Crystal  Symmetry  System  Method  Remark  Surface formation energy [J/m2]
DyPaO<sub>4</sub> (101) surface  I4<sub>1</sub>/a  -  r²SCAN  -  1.23
Zr<sub>3</sub>Ru<sub>4</sub>Bi (211) surface  Im-3m  -  r2SCAN+rVV10  -  2.00
YWO<sub>4</sub> (10-1) surface  P-1  -  r²SCAN  -  0.85
CdBeSiS4  I-4  (112) surface  r2SCAN+rVV10  -  0.72
AgHIF (150) surface  Cmc2<sub>1</sub>  -  r2SCAN+rVV10  -  0.18
rhombohedral KNbO<sub>3</sub> (12-32) surface  -  -  r²SCAN  -  0.99
Li<sub>2</sub>Ge(OH)<sub>6</sub> (02-21) surface  P-3  -  r2SCAN+rVV10  -  0.49
RbHf<sub>4</sub>Ta<sub>2</sub>N<sub>9</sub> (001) surface  Cmcm  -  r²SCAN  may be polar  0.71
CsCl-type NiBe (210) surface  -  -  r²SCAN  -  2.76
SrAcAlTiO<sub>6</sub> (110) surface  F-43m  -  r²SCAN  -  1.50
rhombohedral As<sub>2</sub>Te<sub>3</sub> (0001) surface  -  -  r2SCAN+rVV10  -  0.18
double perovskite Sr<sub>2</sub>CaMoO<sub>6</sub> (11-2) surface  -  -  r2SCAN+rVV10  -  1.21